First-principles data

r2SCAN predicts that O<sub>4</sub>Sc<sub>4</sub>SiSn in Cmmm (remark: doubtful: the cell and its end members may not have kept one structure) has an excess enthalpy over a mechanical mixture of I4/mmm Sc<sub>2</sub>SnO<sub>2</sub> and I4/mmm Sc<sub>2</sub>SiO<sub>2</sub> of 3.945 meV atom⁻¹.